First-principles data

Task: estimate the HSE06 result for AlBCu₂Li₄S₁₀Sn₂ (space group P222₁).
Answer: computed energy gap 2.46 eV

Q: What does r2SCAN+rVV10 give for a H interstitial defect (Hᵢ) in rocksalt SbY (space group Fm3̄m)?
A: The binding energy for single-H insertion is -1.06 eV, the V(host + one H atom) − V(host) is -1.4 Å^3 and the change in total magnetic moment of the cell on adding one H atom is 0.00 Bohr magnetons.

Q: What does r2SCAN give for C₇Mg (space group Cmmm)?
A: The computed energy gap is 0.00 eV.

Q: What does r2SCAN give for Al₂In₆N₁₀SnZn (space group P2₁)?
A: The computed Eg^dir is 0.85 eV.